DFT results

With PBE, we obtain for cubic SiSb in Fm3̄m, cubic a cell volume per atom of 22.5 Å3/atom.